First-principles data

Mg7PbGe4 in No. 12, closely spaced impurity pair
functional: PET-OMat-S (machine-learned potential)
remark: doubtful: the cells may differ in a second way, such as a distortion that only some of them made, so their differences needn't come from the stated change
interaction energy of the pair (negative for attraction): -0.169 eV